Simulation summary

## InAuAgPd [P3m1]
PET-OMat-S (machine-learned potential) results
formation energy from the elements: -0.11 eV per atom

## In2TeSe [P3m1]
LDA results
formation energy from the elements: -0.37 eV per atom

## cubic germanium monosulfide [Fm-3m]
rSCAN results
formation energy from the elements: -0.17 eV per atom
expt.: GeS (orthorhombic, Pnma): formation enthalpy -69 kJ/mol, or -0.358 eV/atom

## ScAlN2 [R3m]
LDA results
formation energy from the elements: -1.71 eV per atom

## Ga2NAs [Cm]
WC results
remark: doubtful: it includes the strain energy of another functional's geometry
formation energy from the elements: -0.13 eV per atom

## Ru2CoCu [Pmm2]
LDA results
remark: doubtful: it includes the strain energy of another functional's geometry
formation energy from the elements: 0.25 eV per atom

## Fe2PtNi [P3m1]
PBEsol results
remark: doubtful
formation energy from the elements: 0.05 eV per atom

## Zn4LaLiGe4 [P4mm]
PBE results
remark: doubtful: it includes the strain energy of another functional's geometry
formation energy from the elements: -0.26 eV per atom

## Na2MoSe4 [P-62m]
AM05 results
remark: doubtful: it includes the strain energy of another functional's geometry
formation energy from the elements: -0.51 eV per atom

## Cu4Ag2Ni [I4mm]
r²SCAN results
remark: doubtful: it includes the strain energy of another functional's geometry
formation energy from the elements: 0.07 eV per atom

## Sn5Ge3Si4 [P3m1]
MACE-MPA-0 (machine-learned potential) results
formation energy from the elements: 0.12 eV per atom

## Ba2HfPbO6 [P4/mmm]
PBE results
formation energy from the elements: -2.52 eV per atom